r2SCAN with HSE06 band edges run on Si(111) contacted by CoSi₂ (remark: this method failed its lab check) finished: n-type Schottky barrier height = 0.45 eV, p-type Schottky barrier height = 0.67 eV [experimental value: CoSi2 on Si: Schottky barrier for electrons = 0.67 eV (single crystal, film, (111) face, epitaxial, 8-fold type B interface), Schottky barrier for holes = 0.44 eV (p-type)]
r2SCAN+rVV10 with HSE06 band edges run on Pm-3m TmMg(100) on a R-3m AgInO₂(01-12) substrate (remark: this method failed a lab check: a barrier's change between two metals on one substrate; 4f levels left out) finished: n-type Schottky barrier height = -0.48 eV, p-type Schottky barrier height = 2.10 eV